harmonic transition-state theory on rev-vdW-DF2 run on F loss from MoF5* to give MoF4* and F* on the Si-terminated (110) facet of Mo3Si already carrying 17.7 Si adatoms per nm², 1.35 nm² surface supercell (remark: this method missed its lab check on clean surfaces' barriers; the surface itself rearranges; the barrier may be too high, as the path starts above the reactants' lowest state; the search may have missed a lower arrangement of the layer; the barrier may be too low, as DFT didn't follow the whole path) finished: log10(kf/s⁻¹) at 200 °C = 8.7, log10(kf/s⁻¹) at 300 °C = 9.5, log10(kf/s⁻¹) at 400 °C = 10.0, log10 of the site-normalized backward rate constant in s⁻¹ at unit coverages, 300 °C = 3.6
harmonic transition-state theory on RPBE//rev-vdW-DF2 run on the reaction SiH4* → SiH3* + H* on Si-terminated tetragonal WSi2(112) precovered with 8.0 Cl per nm², 1.24 nm² cell (remark: the surface itself rearranges; the layer rearranges into a lower form than its reference; the layer has a lower arrangement that the search missed; counts from the reactant's rearranged layer; may include a further rebuilding of the surface; the reactant is unbound in this method, so this means little) finished: log10(kf/s⁻¹) at 200 °C = -11.6, log10(kf/s⁻¹) at 300 °C = -7.6, log10(kf/s⁻¹) at 400 °C = -4.8
harmonic transition-state theory on rev-vdW-DF2 run on reaction Al(CH3CH(CH2)CH3)3* → Al(CH3CH(CH2)CH3)2* + CH3CH(CH2)CH3* on Al/Ni-terminated NiAl(110) precovered with 2.4 Me-amd per nm², 1.64 nm² cell, Me-amd: N,N'-dimethylacetamidinate (remark: this method missed its lab check on clean surfaces' barriers; it may split as it lands; the layer rearranges into a higher form than its reference, and a lower one may exist; may be too fast, as any rise to the separated fragments isn't counted) finished: log10(kf/s⁻¹) at 200 °C = 0.9, log10(kf/s⁻¹) at 300 °C = 2.4, log10(kf/s⁻¹) at 400 °C = 3.4
harmonic transition-state theory on RPBE//rev-vdW-DF2 run on reaction RhCp(CO)2* → RhCp(CO)* + CO* on Rh(111) precovered with 7.6 CO per nm², 1.57 nm² surface supercell (remark: may be too fast, as any rise to the separated fragments isn't counted) finished: log10(kf/s⁻¹) at 200 °C = 12.3, log10(kf/s⁻¹) at 300 °C = 12.4, log10(kf/s⁻¹) at 400 °C = 12.4, log10 of the reactive uptake coefficient at 300 °C, excluding site blocking by the layer = -6.7